First-principles data

- NbTa2HfO8 (Imm2), uniaxial strain ε = -2% along [010]: r2SCAN longest Ta bond length in the first coordination shell 2.081 angstrom, average strain perpendicular to the loading direction 0.497 %
- 1T'-tantalum(IV) telluride, uniaxial strain ε = -3% along [100]: PBE+D3(BJ) longest Ta bond length in the first coordination shell 2.890 angstrom, average strain perpendicular to the loading direction 0.715 %
- tantalum(V) oxide (Pmmn), uniaxial strain ε = -1% along [001]: PBE longest Ta bond length in the first coordination shell 2.228 angstrom, average strain perpendicular to the loading direction 0.146 %
- TaTiSiGe (Pmm2), +1.6% equibiaxial strain in (010): PBEsol longest Ta bond length in the first coordination shell 3.106 angstrom, strain perpendicular to the (010) plane -1.518 %